Computed values

orthorhombic bismuth niobate(121) slab, terminated by O over O and 2 O, from the bulk band edges by HSE06 => valence band maximum below the vacuum level 8.06 eV
BaHfSi3O9 (P-6c2), (11-20) surface, ending in half a plane of Si2O4 over O, from the bulk band edges by r²SCAN => valence band maximum below the vacuum level 7.86 eV
Ag2InBS4(102) slab (No. 82), terminated by S over Ag2InBS2, from the bulk band edges by r²SCAN => valence band maximum below the vacuum level 5.88 eV
α-magnesium pyrophosphate(110) slab, terminated by O over 3 O, from the bulk band edges by r²SCAN => valence band maximum below the vacuum level 7.48 eV
RbYO2(10-11) slab (No. 166), terminated by half a plane of Rb over O, from the bulk band edges by HSE06 => valence band maximum below the vacuum level 3.74 eV
AgCuGa2Se4(101) slab (No. 82), terminated by Ag over Se and Cu, from the bulk band edges by r²SCAN => valence band maximum below the vacuum level 5.10 eV
Sr6Mg7H26 (C2/m), (010) surface, ending in half a plane of Mg2H16 over Sr6Mg5H10, from the bulk band edges by HSE06 => valence band maximum below the vacuum level 5.88 eV
C16H26Cu2N4O12(10-1) slab (No. 2), terminated by H (out of CH3O2) over H (out of H2O), CH (out of CH2O), H, C, H, 2 H, H, O, HO (out of CH2O), C, HO (out of H2O), C3N, CH2O2 (out of CH3O2) and O, from the bulk band edges by r2SCAN+rVV10 => valence band maximum below the vacuum level 4.86 eV
Ca3IrO6(11-20) slab (No. 148), terminated by half a plane of O over Ca, 2 O, Ca, 2 O, 2 Ir, 2 O, Ca, 2 O, Ca, 2 O and 2 Ca, from the bulk band edges by r²SCAN => valence band maximum below the vacuum level 5.06 eV
Ba3Si2B6O16(011) slab (No. 2), terminated by half a plane of Ba over B, from the bulk band edges by HSE06 => valence band maximum below the vacuum level 6.00 eV
Na2Mn(SO4)2 (C2/c), (11-1) surface, ending in half a plane of O over MnO3, from the bulk band edges by HSE06 => valence band maximum below the vacuum level 7.83 eV
lithium niobite (LiNbO2), (10-11) face, terminated by half a plane of Li over Nb, from the bulk band edges by r²SCAN => valence band maximum below the vacuum level 3.56 eV
Cs2PdSb2(110) slab (No. 63), terminated by Cs over Sb and Cs, from the bulk band edges by r2SCAN+rVV10 => valence band maximum below the vacuum level 2.64 eV
C10H12Br4N2Pb(010) slab (No. 12), terminated by half a plane of Br over 4 H, from the bulk band edges by r2SCAN+rVV10 => valence band maximum below the vacuum level 6.34 eV
ScIn(AsO4)2(101) slab (No. 119), terminated by Sc over 2 O, from the bulk band edges by HSE06 => valence band maximum below the vacuum level 7.90 eV
molybdenyl nitrate (MoO2(NO3)2) (No. 14), (001) face, terminated by O over N, from the bulk band edges by r2SCAN+rVV10 => valence band maximum below the vacuum level 8.63 eV
MgGaVO4 (Imma), (001) surface, ending in 2 O over 2 Mg, from the bulk band edges by r2SCAN+U => valence band maximum below the vacuum level 4.89 eV
C12H16AgBF4N4O2(001) slab (No. 81), terminated by 2 H over 2 H, 2 C, 2 H (out of H2N2), C2O, 2 H, 2 C, 2 N (out of H2N2), 2 F and AgB, from the bulk band edges by HSE06 => valence band maximum below the vacuum level 4.81 eV
LiGaSi2O6(110) slab (No. 15), terminated by O over GaO, from the bulk band edges by r²SCAN => valence band maximum below the vacuum level 8.49 eV
Cs2KTbCl6(110) slab (No. 225), terminated by 2 Cl over Cs2KTbCl2, from the bulk band edges by HSE06 (remark: 4f levels left out) => valence band maximum below the vacuum level 7.89 eV
BaMn2F6(10-11) slab (No. 162), terminated by F over F and Mn, from the bulk band edges by HSE06 => valence band maximum below the vacuum level 6.39 eV
Al6Ge5(0001) slab (No. 167), terminated by Ge over 3 Al, from the bulk band edges by HSE06 => valence band maximum below the vacuum level 5.12 eV
Cs2Li2GeO4(010) slab (No. 2), terminated by CsO over Li, from the bulk band edges by r²SCAN => valence band maximum below the vacuum level 3.40 eV
yttrium orthoaluminate (YAlO3) (No. 63), (100) face, terminated by 2 O over Y, from the bulk band edges by r²SCAN => valence band maximum below the vacuum level 5.86 eV